Computed values

r²SCAN+rVV10 predicts that the reaction O-H* + AlMe2(OiPr) → O-AlMe(OiPr)* + CH4 (AlMe2(OiPr) = isopropoxodimethylaluminium) at a full inhibitor layer of (dimethylamino)trimethylsilane (bound by SiMe3(NMe2) + H* → SiC3H9* + C2H7N; 2.7 per nm²), less one molecule per cell, on amorphous Al2O3 with 7.2 OH per nm² (1.11 nm² cell) (remark: one patch of a glass that a learned potential made; the slab has a lower form) has a reacting H-C distance at the transition state of 1.42 Å, a reacting Al-O distance at the transition state of 2.87 Å, a reacting O-H distance at the transition state of 1.22 Å and a reacting Al-C distance at the transition state of 2.10 Å.